DFT results

LaWB4 (Pbam)
functional: r²SCAN shifted to the HSE06 gap
real part of the refractive index for E ∥ a at 589 nm: 3.93
index of refraction for b-polarized light (589 nm): 4.28
index of refraction along c at a wavelength of 589 nm: 3.93

Y5Pd4Au (P4/mmm)
functional: DFT (r2SCAN)
electronic DOS at the Fermi energy: 0.58 per eV per atom

CaPt2As2 (P4/nmm)
functional: DFT (r2SCAN)
resistivity–mean free path product along the worst axis: 32.8 ×10⁻¹⁶ Ω m²

ZnMn4S8 (F-43m)
functional: DFT (r2SCAN)
ε′(633 nm): 5.8
imaginary permittivity ε″ at 633 nm: 7.9